Computed values

Q: What does HSE06 give for two H at a single O vacancy site in amorphous Ga Zn oxide with Ga and Zn in the atomic ratio 1:2 (per-site values, averaged) (remark: a learned potential made the glass; not checked against measurements)?
A: The reaction energy per H atom for vacancy filling by H2 gas (negative if favourable), vacancy charge 0 empty and 0 filled, EF at the conduction band minimum is 0.01 eV and the reaction energy per H atom for vacancy filling by H2 gas (negative if favourable), vacancy charge +2 empty and 0 filled, EF at the conduction band minimum is -0.44 eV.

Q: What does ωB97M-V with measured sublimation enthalpies and rev-vdW-DF2's formation energy of the solid give for the reaction RuH2(PF3)4(g) + 3 [AlH(CH3)2]2(g) → RuAl6(s) + 4 PF3(g) + 4 H2(g) + 12 CH3(g) (remark: this method missed its lab check)?
A: The enthalpy of reaction at 298 K is 22.87 eV.

Task: estimate the DD-RSH-CAM result for rhenium at the hafnium position (Re_Hf) in ferroelectric orthorhombic HfO2.
Answer: upper limit of the stable charge-state range 3 e and lowest charge state that is stable -3 e

Task: estimate the r²SCAN result for the silver interstitial (Ag_i) in β-Si3N4 (space group P6_3/m) (charge state +1) (remark: such values missed their lab check).
Answer: initial-state N 1s core-level binding-energy shift relative to the perfect crystal, averaged over 3 atoms 2.4 Å from the defect center 1.03 eV and initial-state N 1s core-level binding-energy shift relative to the perfect crystal, averaged over 6 atoms 2.8 Å from the defect center 0.67 eV

Q: What does optB88-vdW//r2SCAN+rVV10 give for the reaction [C2H3O2]* + Ru(acac)3 → acac* + [C2H3O2]Ru(acac)2 (Ru(acac)3 = tris(acetylacetonato)ruthenium) at a full inhibitor layer of acetic acid (bound by AcOH + OH* → C2H3O2* + H2O; 0.7 per nm²) on SiOCH model surface of methylated a-SiO2 (2.8 Si-CH3/nm², 1.4 OH/nm²) (in-plane cell area 1.45 nm²) (remark: not checked against measurements; one patch of a glass that a learned potential made; the by-product is still bonded; the slab may have a lower form)?
A: The reaction energy to the intermediate prior to byproduct loss, referenced to infinitely separated reactants is 0.11 eV.

Task: estimate the HSE06 result for iron at the zirconium position (Fe_Zr) in m-ZrO2 (charge +2, spin 3, about C1 symmetry, nucleus: O with 1 Fe at 1.94 Å and 3 Zr at 2.26 to 2.73 Å, 1.94 Å from the atom with the most spin).
Answer: p-projected spin magnetization within the atom's PAW sphere 0.122 electrons

Task: estimate the r2SCAN (VASP) result for interstitial He at the extrinsic stacking fault on (111) in Si (space group Fd-3m) (q = 0, with respect to the lowest-energy site in the bulk) (remark: not checked against measurements).
Answer: E_site at d = 0.4 Å from the fault center (next to 4 Si) 0.018 eV and E_site at d = 3.1 Å from the fault center (next to 6 Si) -0.345 eV

Q: What does HSE06 give for an adatom of S on free-standing monolayer 1T-HfS2 (remark: such values missed their lab check)?
A: The E(2+/0) - E_VBM is 0.20 eV, the E_CBM - E(2+/0) is 1.98 eV and the ε(+2/0) vs. vacuum is -6.86 eV.

Q: What does rev-vdW-DF2 give for Mo(CH2CHCH2)Cp(CO)2 adsorbed on Mo(110) precovered with 4.6 H per nm² (slab cell with a surface area of 1.75 nm²) (remark: a bond is so stretched that an adsorbate may be little more than its pieces; an adsorbed state may be short-lived)?
A: The minimum Mo-Mo bond length between adsorbate and surface is 2.62 Å, the shortest C–Mo bond length between adsorbate and surface is 2.10 Å, the shortest H–Mo bond length between adsorbate and surface is 2.06 Å, the shortest O–Mo bond length between adsorbate and surface is 2.11 Å, the internal C-H bond length of the adsorbate is 1.16 Å and the longest carbon-carbon bond length in the adsorbate is 1.49 Å.

Q: What does rev-vdW-DF2 give for CpH adsorbed on Si-terminated Mo3Si(110)?
A: The shortest C–Si bond length between adsorbate and surface is 1.95 Å, the shortest C–Mo bond length between adsorbate and surface is 2.19 Å and the longest carbon-carbon bond length in the adsorbate is 1.54 Å.

Task: estimate the DD-PBE0 result for H interstitial in an amorphous In-Zn mixed oxide (In:Zn = 1:3 by moles of metal) (N = 153 atoms, sample 2) (remark: a learned potential made the glass; not checked against measurements).
Answer: (+1/-1) transition level below the conduction band minimum (most stable site for each charge state, hydride only for charge -1) -0.93 eV and thermodynamic (+1/-1) level measured downwards from the conduction band minimum, with the site optimized separately for each charge state -0.66 eV

Task: estimate the rev-vdW-DF2//r2SCAN+rVV10 result for the reaction I* + H* → HI(g) (recombinative desorption) at the two atoms of one dimer (Ge-I and Ge-H) on clean Si(001)-(2×1) apart from the reaction site (in-plane supercell area 2.36 nm²) (remark: not checked against measurements).
Answer: overall reaction energy, products separated 1.98 eV, ΔE_rxn (adsorbed products, before desorption) 1.45 eV and energy required to desorb the gaseous product 0.53 eV

Q: What does HSE06 (partly with r2SCAN force constants) + T-matrix and Boltzmann transport give for the nitrogen interstitial (N_i) in C (space group Fd-3m) (defects of charge +1 at 1 × 10²⁰ cm⁻³, no scattering by free electrons or holes) (remark: the same calculation in r2SCAN missed its lab check on dopants that give free carriers; from a small supercell, whose images affect the defect strongly)?
A: The decrease in the lattice contribution to the thermal conductivity at room temperature is 78 % and the Δ(1/κ) at room temperature is 1.3 m K/kW.

Task: estimate the ωB97X-D3(BJ) result for gaseous SiMe2(iPr)⁺ (singlet, cation of: isopropyldimethylsilicon).
Answer: energy of zero-point vibrations 4.564 eV

Task: estimate the HSE06 on r2SCAN geometries result for C2/m β-Ga2O3 with 2.78% H-for-O substitution (1.6×10²¹ dopants per cm³) (uncharged dopants in a regular array, each next to 3 gallium atoms (1 in tetrahedral positions), r2SCAN lattice as before doping, mirror-only site symmetry, SOC ignored) (remark: not checked against measurements).
Answer: calculated energy gap of the pure host crystal 4.149 eV

Task: estimate the r2SCAN + Boltzmann transport with electron-phonon scattering result for HfRuSb (space group F-43m) (remark: this method missed its lab check on Hall coefficients for a constant mean free path).
Answer: weak-field ordinary Hall coefficient at 295 K 2.50 ×10⁻¹⁰ m³/C and Hall mobility limited by electron-phonon scattering at T = 295 K 4.5 cm² V⁻¹ s⁻¹

Task: estimate the r2SCAN molecular dynamics result for a recoiling C atom in SiC (space group F-43m) (PKA bonded to 4 Si, 184-atom supercell, T = 0 K, recoil about 3° off [111] and 68° from the direction to a bonded neighbor, impact parameter 1.6 Å with the Si atom 3.2 Å ahead, single trajectory at a PKA energy of 20.6 eV).
Answer: time at which the potential energy reaches its maximum 53.8 fs, distance between the recoiling atom and its original site at the time of maximum PE 4.07 Å, minimum C–C distance reached in the cell 1.25 Å, C–Si distance of closest approach in the simulation cell 1.60 Å and minimum Si–Si distance reached in the cell 2.21 Å

Q: What does RPBE//rev-vdW-DF2 give for the reaction Ru(EtCp)(dmpd)* → Ru(CH3C(CH)CHC(CH2)CH3)(EtCp)* + H* on Ru(0001) precovered with 7.5 NH per nm² (1.59 nm² cell, dmpd: 2,4-dimethylpentadienyl) (remark: any barrier to entering the layer is left out)?
A: The ETS relative to the gas-phase reactant is 2.28 eV.

Q: What does B2GP-PLYP-D3(BJ)//ωB97X-D3(BJ) give for gaseous ClF (name: chlorine monofluoride) (remark: not checked against measurements)?
A: The vertical ionization potential is 12.65 eV, the adiabatic ionisation energy is 12.51 eV, the EA (vertical) is 0.44 eV, the electron affinity (adiabatic) is 2.41 eV and the negative-ion vertical detachment energy is 4.47 eV.

Task: estimate the ωB97X-D3(BJ) result for the gas-phase reaction Hf(MeCp)2(CH3)2 + Si(NH2)4 → Hf(NHSi(NH2)3)(MeCp)(CH3)2 + MeCpH (second reactant: a molecular model of an amino group; surface modeled: silicon nitride; MeCpH: 1-methylcyclopentadiene).
Answer: H-C bond length in the second product (bond formed by the reaction) 1.11 Å and Mayer bond order between the newly bonded H and C atoms in the second product 0.92

Q: What does r²SCAN give for Rh on Cu's site at the coherent twin boundary on (111) in Cu (space group Fm-3m) (remark: not checked against measurements)?
A: The E_seg at the site nearest the fault plane, negative for binding is 0.012 eV and the segregation energy at the lowest-energy site near the fault (negative = bound) is -0.007 eV.

Q: What does HSE06 + Boltzmann transport with a constant mean free path give for AuGa (space group Pnma) (at the r2SCAN equilibrium geometry, lattice constants ordered b < a < c) (remark: the same calculation in r2SCAN missed its lab check; so anisotropic that a polycrystal's value can lie far from the mean)?
A: The weak-field ordinary Hall coefficient at 295 K with the magnetic field along the a axis is 0.301 ×10⁻¹⁰ m³/C, the ordinary low-field Hall coefficient RH for B ∥ b at 295 K (negative for electrons) is -1.45 ×10⁻¹⁰ m³/C, the low-field ordinary RH (295 K, H ∥ c) is -0.363 ×10⁻¹⁰ m³/C and the ordinary RH at 295 K (low-field limit, directional average, negative if electron-like) is -0.504 ×10⁻¹⁰ m³/C.

Q: What does transition-state theory on r2SCAN+rVV10 give for tricarbonyl(2,3-dimethylbutadiene)ruthenium adsorbed on pristine C54-TiSi2(001) (in-plane cell area 1.57 nm²) (remark: not checked against measurements; the slab has a lower form)?
A: The Arrhenius parameter Ea of molecular desorption at 250 °C is 3.19 eV, the log10 of the desorption prefactor of the molecularly adsorbed species in s⁻¹ at 250 °C is 21.7, the log10 k_des (k_des in s⁻¹) for desorption of the intact molecule at 150 °C is -16.3, the log10 k_des (k_des in s⁻¹) for desorption of the intact molecule at 250 °C is -9.1, the log10 k_des (k_des in s⁻¹) for desorption of the intact molecule at 350 °C is -4.1 and the log10 k_des (k_des in s⁻¹) for desorption of the intact molecule at 450 °C is -0.6.

Q: What does PBEsol + defect scattering theory give for Sn on Ta's site in Ta (space group Im-3m)?
A: The dilute-limit defect resistivity per at.% is 6.25 μΩ cm per at.%.

Q: What does CCSD(T)//PBE0-D3(BJ) give for the gas-phase reaction SeH(OEt) → SeH(OH) + C2H4 (remark: not checked against measurements)?
A: The one-step activation enthalpy at 298 K is 246.4 kJ mol⁻¹.

Q: What does ωB97M-V without VV10//ωB97X-D3(BJ) give for gaseous InCl2(AsH3) (name: (arsine)dichloroindium)?
A: The electric dipole moment is 4.85 D.

Task: estimate the r²SCAN result for a Ga atom (bonded to 5 O; 2.31 Å from the defect) at an O vacancy holding two H (charge 0; as two H on metals; the missing O was bonded to 3 In and 1 Zn; nearest metals Zn at 1.9 Å, In at 2.2 Å, In at 2.2 Å, In at 2.3 Å and Ga at 3.1 Å) in a-InGaZnO4 model prepared by cooling at 3 K/ps (remark: such values missed their lab check; a learned potential made the glass).
Answer: gallium-71 quadrupolar coupling C_Q 18.4 MHz and electric-field-gradient (EFG) asymmetry η 0.25

Q: What does collision-limit rate theory on PW6B95-D3(BJ)//ωB97X-D3(BJ) give for the gas-phase protolysis Al(CH3)2Cl + H2O2 → Al(CH3)2(OOH) + HCl (remark: the same calculation in ωB97M-V missed its lab check on rates; no saddle was found, and the real rate may be far lower)?
A: The upper bound on log10 k_HPL at 100 °C (k in cm³/molecule/s) is -13.0, the upper bound on log10 k_HPL at 200 °C (k in cm³/molecule/s) is -12.4, the upper bound on log10 k_HPL at 300 °C (k in cm³/molecule/s) is -12.0 and the upper bound on log10 k_HPL at 400 °C (k in cm³/molecule/s) is -11.7.

Q: What does LAK on r2SCAN geometries give for a Ga atom (neighbours O at 1.82, 1.83, 1.88 and 1.91 Å; nearest metal Zn at 3.03 Å; 4.11 Å from the defect) at an O vacancy holding one H (charge 0; as H on metal; the missing O was bonded to 1 Ga and 3 Zn; nearest metals Zn at 2.0 Å, Zn at 2.0 Å, Ga at 2.0 Å, Zn at 2.1 Å and Zn at 3.6 Å) in a-GaZnO (Ga:Zn = 1:1) (remark: not checked against measurements; a learned potential made the glass; the isotropic part lacks core polarization; this form is never the stable one in HSE06)?
A: The Fermi contact term of the ⁶⁹Ga nucleus is 66.0 MHz, the ⁶⁹Ga principal HFCC (smallest in magnitude) is 61.2 MHz, the intermediate-magnitude principal value of the ⁶⁹Ga hyperfine tensor is 61.8 MHz and the ⁶⁹Ga hyperfine tensor eigenvalue of greatest magnitude is 75.0 MHz.

Task: estimate the ωB97X-D3(BJ) result for gaseous WF5Cl⁻ (doublet, anion of: chloropentafluorotungsten).
Answer: energy of zero-point vibrations 0.298 eV and largest harmonic wavenumber 687 cm⁻¹

Q: What does PBEsol + Boltzmann transport with a constant mean free path give for BaMgSi (space group P4/nmm) (r²SCAN geometry) (remark: the same calculation in r2SCAN missed its lab check; the mean Hall coefficient's sign depends on the scattering that is assumed; so anisotropic that a polycrystal's value can lie far from the mean)?
A: The weak-field ordinary Hall coefficient at 295 K with the magnetic field along the a axis is -37.7 ×10⁻¹⁰ m³/C, the low-field ordinary RH (295 K, H ∥ c) is 48.7 ×10⁻¹⁰ m³/C and the ordinary RH at 295 K (low-field limit, directional average, negative if electron-like) is -8.93 ×10⁻¹⁰ m³/C.

Q: What does r²SCAN give for polar orthorhombic (Pca2_1) HfO2, Mo on 6.25% of cation sites, compensating cation vacancies on 3.12% of cation sites (zero pressure, one Hf29Mo2O64 SQS) (remark: not checked against measurements)?
A: The mean electronic dielectric constant is 4.91.